- zinc-blende CdS (space group F-43m), Re on Cd's site: HSE06 hybrid DFT dNN(Re–S) at q = +3 2.21 angstrom, Re dopant offset from the lattice site at q = +3 0.02 angstrom, dNN(Re–S) at q = +2 2.26 angstrom, Re dopant offset from the lattice site at q = +2 0.03 angstrom, dNN(Re–S) at q = +1 2.30 angstrom, Re dopant offset from the lattice site at q = +1 0.02 angstrom